Computed values

r²SCAN run on Cu6TaNbTe8 [P-4m2] finished: electronic contribution to the dielectric constant from r2SCAN = 9.15
r²SCAN run on trigonal SrAs2O6 [P-31m, trigonal] finished: electronic contribution to the dielectric constant from r2SCAN = 3.26
r²SCAN run on rhombohedral ordered Bi2Te1.5S1.5 [R3m, rhombohedral] finished: electronic contribution to the dielectric constant from r2SCAN = 16.83
r²SCAN run on monoclinic K8Pb3ZnCl16 [C2/m, monoclinic] finished: electronic contribution to the dielectric constant from r2SCAN = 2.86
r²SCAN run on ScAlCO [R-3m] finished: electronic contribution to the dielectric constant from r2SCAN = 7.82
r²SCAN run on tetragonal K4SeCl2 [I4_1/amd, tetragonal] finished: electronic contribution to the dielectric constant from r2SCAN = 2.64
r²SCAN run on BaYCl5 [C2/c] finished: electronic contribution to the dielectric constant from r2SCAN = 3.40
r²SCAN run on wurtzite GaN finished: electronic contribution to the dielectric constant from r2SCAN = 5.42; vs lab value: electronic permittivity 5.47 (from refractive index squared)
r²SCAN run on BaTe3 [P-421m] finished: electronic contribution to the dielectric constant from r2SCAN = 10.49
r²SCAN run on SrSnO2 [Pmmn] finished: electronic contribution to the dielectric constant from r2SCAN = 5.06
r²SCAN run on orthorhombic GaO [Imm2, orthorhombic] finished: electronic contribution to the dielectric constant from r2SCAN = 4.10
r²SCAN run on Sr3WO6 [P21/c] finished: electronic contribution to the dielectric constant from r2SCAN = 3.91